Simulation summary

| Formula | Space group | Functional | Logarithmic volume derivative of the magnetic moment | Bulk modulus [GPa] |
|---|---|---|---|---|
| Y10Ga3Sb3 | P-62m | r²SCAN | 3.85 | 65.5 |